Computed values

Crystal  System  Functional  Smallest bonded Rh–Rh distance [Å]  Longest Rh–Rh bond [Å]  Rh–O bond length to the adsorbate [Å]
adsorbate-free Rh (111) facet  surface Rh atom (bonded to 9 Rh, and to O of the adsorbate; 0.1 Å above the adsorbate-free surface's top heavy atom; one of 3 alike) beside intact adsorbed O2, areal coverage of 1.01 per square nanometer  r²SCAN+rVV10  2.66  2.74  2.08